Computed values

Crystal & Symmetry & Theory & Calculated lowest direct band-to-band transition energy minus band gap in DD-RSH-CAM [eV] \\
\hline
β-Ga2O3 & - & DD-RSH-CAM with spin-orbit coupling & 0.00 \\
LiVO3 & R3c, No. 161 & DD-RSH-CAM & 0.31 \\
SrCaTa3NbSi8O28 & P1, No. 1 & DD-RSH-CAM with spin-orbit coupling & 0.00 \\
ZnBe2O3 & Imm2, No. 44 & DD-RSH-CAM with spin-orbit coupling & 0.00 \\
SbBO4 & I4_1/amd, No. 141 & DD-RSH-CAM with spin-orbit coupling & 0.03 \\
LaMg2TaN4 & P3_121, No. 152 & DD-RSH-CAM with spin-orbit coupling & 0.16 \\